| formula | symmetry | system | functional | remark | result |
|---|---|---|---|---|---|
| ScPb2SbO6 | P4/mmm, no. 123 | - | DFT (PBEsol) | - | hole eff. mass (directional harmonic avg.) 0.588 m0; G_Hill 85.26 GPa; E_VRH 216.8 GPa; elastic stiffness c11 264.7 GPa; elastic stiffness c12 113.8 GPa |
| ScCu2GaO4 | P312, no. 149 | - | DFT (PBEsol) | - | hole eff. mass (directional harmonic avg.) 2.869 m0 |
| LaSc2S4Cl | P4/mmm, no. 123 | - | DFT (PBEsol) | - | hole eff. mass (directional harmonic avg.) 0.613 m0; G_Hill 16.07 GPa; E_VRH 44.23 GPa; elastic stiffness c11 95.71 GPa; elastic stiffness c12 62.53 GPa |
| BaSrHfSnO6 | Pmmm, no. 47 | - | DFT-LDA | doubtful | hole eff. mass (directional harmonic avg.) 1.129 m0 |
| HfO2 | Pca21 | +1% biaxial strain in the (001) plane | DFT (PBEsol) | - | hole eff. mass (directional harmonic avg.) 1.843 m0; mean in-plane stress σ∥ (positive = tensile) 4.698 GPa |
| lead zirconate titanate 50/50 (Pb2ZrTiO6) | Pmm2, no. 25 | +1% (001) biaxial strain, out-of-plane dimension fixed | LDA+U | doubtful | hole eff. mass (directional harmonic avg.) 0.566 m0 |
| ScGe2SbS5 | P3m1, no. 156 | - | rev-vdW-DF2 | - | hole eff. mass (directional harmonic avg.) 1.344 m0 |
| Hf3TiO8 | I-42m, no. 121 | ε = +2.4% along [110], all other strain components zero | r2SCAN meta-GGA | - | hole eff. mass (directional harmonic avg.) 1.737 m0; ΔE vs. the undeformed cell 5.166 meV atom⁻¹; uniaxial stress σ (positive in tension) 6.924 GPa |
| CsPt2Se3 | R-3m, no. 166 | +1% (0001) biaxial strain, out-of-plane dimension fixed | DFT (PBE) | - | hole eff. mass (directional harmonic avg.) 1.001 m0 |
| Ge2Y2Te5 | P-3m1 | - | DFT-LDA | - | hole eff. mass (directional harmonic avg.) 0.534 m0; G_Hill 22.61 GPa; E_VRH 56.47 GPa; elastic stiffness c11 81.85 GPa; elastic stiffness c12 19.34 GPa |
| HfTi2SiO8 | Pm, no. 6 | +1.5% strain applied along the [010] axis | DFT (PBEsol) | - | hole eff. mass (directional harmonic avg.) 1.762 m0; ΔE vs. the undeformed cell 2.602 meV atom⁻¹; uniaxial stress σ (positive in tension) 5.391 GPa |
| ZrSnSSe3 | P3m1, no. 156 | -1.2% isotropic strain within the (0001) plane | DFT (PBEsol) | - | hole eff. mass (directional harmonic avg.) 0.328 m0 |
| GeSiO4 | C2221, no. 20 | lattice parameters set to SnSiO4 values | DFT (PBE) | - | hole eff. mass (directional harmonic avg.) 2.282 m0; largest normal-mode wavenumber at the simulation cell's Brillouin-zone center 1098 cm^-1 |
| tetragonal perovskite strontium zirconium oxide | - | - | DFT (PBE) | doubtful | hole eff. mass (directional harmonic avg.) 2.545 m0 |
| AlB7N8 | Cmm2, no. 35 | ε = -3% along [001], all other strain components zero | PBE+D3(BJ) | - | hole eff. mass (directional harmonic avg.) 2.671 m0; ΔE vs. the undeformed cell 21.29 meV atom⁻¹; uniaxial stress σ (positive in tension) -24.40 GPa |
| GeSi5 | Imm2, no. 44 | +3.6% shear deformation between [100] and [001] | r2SCAN meta-GGA | - | hole eff. mass (directional harmonic avg.) 0.210 m0; ΔE vs. the undeformed cell 6.683 meV atom⁻¹; tangential stress 2.901 GPa |